DFT results

compound & symmetry & method & result \\
\hline
TaO2(ClO2) & P2, no. 3 & r2SCAN+rVV10 & lowest optic-mode frequency ω_opt,min -131 cm⁻¹; top of the phonon spectrum at Γ with the LO–TO correction applied 905 cm⁻¹ \\
ZrTi2S6 & C2/m, no. 12 & r2SCAN+rVV10 & lowest optic-mode frequency ω_opt,min 25 cm⁻¹; top of the phonon spectrum at Γ with the LO–TO correction applied 384 cm⁻¹ \\
HfS2 (hafnium disulfide) & Pnma, no. 62 & r2SCAN+rVV10 & lowest optic-mode frequency ω_opt,min 38 cm⁻¹; top of the phonon spectrum at Γ with the LO–TO correction applied 408 cm⁻¹ \\
RbTlSb2Te4 & R-3m, no. 166 & r2SCAN+rVV10 & lowest optic-mode frequency ω_opt,min 18 cm⁻¹; top of the phonon spectrum at Γ with the LO–TO correction applied 166 cm⁻¹ \\
BiBr3 (bismuth bromide) & C2/m, no. 12 & r2SCAN+rVV10 & lowest optic-mode frequency ω_opt,min 36 cm⁻¹; maximum vibrational wavenumber 186 cm⁻¹ \\
K2PdTe2 & Immm, no. 71 & r2SCAN+rVV10 & lowest optic-mode frequency ω_opt,min 49 cm⁻¹; top of the phonon spectrum at Γ with the LO–TO correction applied 204 cm⁻¹ \\
NaLiCl2 & R-3m, no. 166 & r2SCAN+rVV10 & lowest optic-mode frequency ω_opt,min 125 cm⁻¹; frequency of the softest polar mode 171 cm⁻¹; width of the negative-permittivity region between 30 and 330 cm⁻¹ 78 cm⁻¹ \\
PrScCl6 & P-6 & r2SCAN+rVV10 & lowest optic-mode frequency ω_opt,min 84 cm⁻¹; frequency of the softest polar mode 84 cm⁻¹; width of the negative-permittivity region between 30 and 330 cm⁻¹ 55 cm⁻¹ \\
NaBaP & P-62m, no. 189 & r2SCAN+rVV10 & lowest optic-mode frequency ω_opt,min 70 cm⁻¹; top of the phonon spectrum at Γ with the LO–TO correction applied 263 cm⁻¹; in-phase vibration frequency of Na and its periodic replicas 162 cm⁻¹ \\
BeGe2F6 & C2, no. 5 & r2SCAN+rVV10 & lowest optic-mode frequency ω_opt,min 62 cm⁻¹; top of the phonon spectrum at Γ with the LO–TO correction applied 889 cm⁻¹; total width of the hyperbolic bands 493 cm⁻¹ \\
BeBrCl & Pmm2 & r2SCAN+rVV10 & lowest optic-mode frequency ω_opt,min 131 cm⁻¹; top of the phonon spectrum at Γ with the LO–TO correction applied 659 cm⁻¹; total width of the hyperbolic bands 189 cm⁻¹; frequency of the softest polar mode 396 cm⁻¹ \\
Ta3O7F & Pmma, no. 51 & r2SCAN+rVV10 & lowest optic-mode frequency ω_opt,min 37 cm⁻¹; top of the phonon spectrum at Γ with the LO–TO correction applied 1003 cm⁻¹ \\
CsRbF2 & Fm-3m & r2SCAN+rVV10 & lowest optic-mode frequency ω_opt,min 103 cm⁻¹; width of the negative-permittivity region between 30 and 330 cm⁻¹ 136 cm⁻¹ \\
alpha-zirconium nitride iodide & Pmmn, no. 59 & r2SCAN+rVV10 & lowest optic-mode frequency ω_opt,min 40 cm⁻¹; top of the phonon spectrum at Γ with the LO–TO correction applied 670 cm⁻¹ \\
SnS2 & Pnnm & r2SCAN+rVV10 & lowest optic-mode frequency ω_opt,min 36 cm⁻¹; top of the phonon spectrum at Γ with the LO–TO correction applied 365 cm⁻¹ \\
K4HfTe3Cl2 & Cmcm, no. 63 & r2SCAN+rVV10 & lowest optic-mode frequency ω_opt,min 25 cm⁻¹; top of the phonon spectrum at Γ with the LO–TO correction applied 200 cm⁻¹ \\